Simulation summary

SrPrAl4 [F-43m, #216] by BEEF-vdW (remark: 4f moments left out) -> net magnetization 0.00 μB/atom
CaNi2Ga [Fm-3m, #225] by r²SCAN -> net magnetization 0.20 μB/atom
ThP2 [P2_1/m, #11] by r²SCAN -> net magnetization 0.00 μB/atom
Cu3CdZnIn [R3m, #160] by r²SCAN -> net magnetization 0.00 μB/atom
ScGa7Al2O15 [R-3, #148] by r²SCAN -> net magnetization 0.00 μB/atom
Na16W5Mo3O32 [Cmm2, #35] by r²SCAN -> net magnetization 0.00 μB/atom
NaAuSn [Pnma, #62] by r²SCAN -> net magnetization 0.00 μB/atom
RbAlW2O8 [P-3m1, #164] by r²SCAN -> net magnetization 0.00 μB/atom